Formula	Space group	Case	Method	Remark	Result	experiment
Ga8Te3SeS4	-	sheet	HSE06	doubtful	electron affinity (EA) 3.7 eV	-
fcc aluminium	-	-	r²SCAN	-	DOS near EF (about ±0.2 eV) 0.367 states/eV per atom	-
HfO₄Sn	Cmmm	neutral hafnium-on-tin antisite defect (Hf_Sn), supercell size: 24 atoms	PBE	-	theoretical width of the largest electronic gap close to EF 2.377 eV; theoretical ε(lowest unoccupied) − ε(highest occupied) 2.377 eV	-
HfTi3Si8	C222	Mg substituting for Ti (site 2 of 2), 1 in 6	LDA	-	DOS near EF (about ±0.4 eV) 0.349 states/eV per atom	-
N₃TaTiW	P3m1	neutral titanium monovacancy (V_Ti), supercell size: 24 atoms	r²SCAN	doubtful: the average over energy may be far from the value at the Fermi level itself, and can even change the other way	DOS near EF (about ±0.4 eV) 0.319 states/eV per atom	-
MoPt2-type VPt2	Immm	(010) surface, 9.5 Å film	PBE	-	workfunction 4.8 eV	-
arsenic(III) iodide	P3̄1m	-	PBE+D3(BJ)	-	lattice parameter a 7.067 Å; c 6.794 Å; volumetric mass density 5.150 g/cm^3; average distance from each atom to its closest neighbor 2.869 Å; average layer spacing d_avg 6.794 Å	AsI3 (hexagonal, R-3): density = 4.73 g/cm³ (298 K)
CHfNTi	Pm	substitutional chlorine impurity at the carbon site (Cl_C) (site 3 of 4), 25% Cl-doped	r²SCAN	-	lattice parameter a 6.411 Å; cell parameter along the b axis 4.503 Å; c 7.192 Å; avg. dopant–NN distance (6 neighbors) 2.414 Å; volumetric strain based on volume per atom 5.735 %	-
tetratantalum hafnium pentacarbide	C2/m	neutral carbon monovacancy (V_C) (next to 6 Ta), 30-atom supercell, referenced to the pure elements	PBE	doubtful: it includes the strain energy of another functional's geometry	formation enthalpy 0.8 eV	-
NiAs-type chromium(II) telluride	-	(112̄0) surface, d_slab = 4.0 Å	PBE	doubtful: it includes the strain energy of another functional's geometry	surface energy γ 0.2 J/m²	-
BiLi₂NbO₆	R3̄	-	HSE06@PBE	-	theoretical energy gap 2.5 eV	-
calcium diiodide	Pnnm	(001) surface, d_slab = 9.1 Å	PBEsol	-	ionisation energy 6.2 eV	-
Sc2TiSiO7	Cm	-	MS2	doubtful: it includes the strain energy of another functional's geometry	alloy formation enthalpy from the C2/m parent compounds Sc₂Si₂O₇ and Sc₂Ti₂O₇ 12.78 meV atom⁻¹	-
Ge₅Si	I4̄m2	neutral silicon monovacancy (V_Si), supercell of 30 atoms, under germanium-rich conditions	PBE	doubtful: it includes the strain energy of another functional's geometry	formation enthalpy 2.1 eV	-
tetradymite (Bi2Te2S)	R-3m	sheet, 1 layer	PBE+D3(BJ)	-	electron band mass 0.10 m_e	-
Pb₂SSe	R3̄m	substitutional chlorine impurity at the sulfur site (Cl_S), 1 out of 7	PBE	-	substitution energy -0.3 eV	-
GeSi₃	Pmn2₁	(010) surface, H-terminated 7.8 Å slab	HSE06@PBE	-	ionisation energy 5.1 eV	-
silver(I) chloride	-	(001)-oriented film, approximately 11 Å thick, with Li on the outermost Ag sites	SCAN	-	theoretical lowest direct bandgap 3.741 eV	-
C₃V₂W	P6̄2c	-	AM05	-	DOS near EF (about ±0.4 eV) 0.755 states/eV per atom	-
GeSiSn₂	R3m	(112̄0) surface, H-terminated 6.5 Å slab	PBE	-	ionisation energy 4.7 eV	-
Hf₃N₈Si₃	R3	neutral interstitial copper atom (Cuᵢ), 28-atom supercell, referenced to the pure elements	PBEsol	-	formation enthalpy 3.3 eV	-
AlGaS₃	Cc	(010) surface, d_slab = 9.6 Å	r²SCAN	-	theoretical lowest direct bandgap 2.466 eV	-
hcp Pd	P63/mmc	neutral H interstitial, 36-atom cell	AM05	doubtful	DOS near EF (about ±0.4 eV) 1.609 states/eV per atom	-
BGaP₂	P3m1	neutral interstitial boron (Bᵢ), 36-atom supercell, referenced to the pure elements	PBEsol	-	formation enthalpy 2.8 eV	-
Ge₂HfS₂Zr	P4mm	substitutional silicon impurity at the germanium site (Si_Ge), 12.5% Si-doped	PBE	doubtful	DOS near EF (about ±0.4 eV) 0.198 states/eV per atom	-
NbPS	Immm	(001) surface, 12.0 Å film	PBE	-	surface energy γ 1.1 J/m²	-
GST-225	Cm	(010) surface, d_slab = 12.0 Å	HSE06	-	theoretical lowest direct bandgap 0.885 eV	bulk Ge2Sb2Te5 (hexagonal, P-3m1): optical gap = 0.5 eV
Co₂Ni₃Si₁₀	C2/m	substitutional platinum impurity at the nickel site (Pt_Ni) (site 2 of 2), 1 out of 6	PBE	-	lattice parameter a 6.643 Å; cell parameter along the b axis 19.27 Å; c 3.845 Å; avg. dopant–NN distance (8 neighbors) 2.477 Å; volumetric strain based on volume per atom 2.511 %	-
ZrSi2-type hafnium disilicide	-	-	PBEsol	-	DOS near EF (about ±0.2 eV) 0.242 states/eV per atom	-
MgO	Fm-3m	(110) surface, 18.0 Å film	PBEsol+D3(BJ)	-	electron affinity (EA) 2.6 eV	MgO (Fm-3m): electron affinity = 1 eV
GeNi₂Si	Pmc2₁	(010) surface, d_slab = 16.9 Å	r²SCAN	doubtful: it includes the strain energy of another functional's geometry	surface energy γ 2.2 J/m²	-
Ga₂SSe	P3̄m1	neutral gallium monovacancy (V_Ga) (next to 1 Ga and 3 Se), supercell size: 32 atoms	PBE+D3(BJ)	doubtful: the moment doesn't fit the electron count, so bands are partly filled on this k-mesh	theoretical ε(lowest unoccupied) − ε(highest occupied) 0.000 eV	-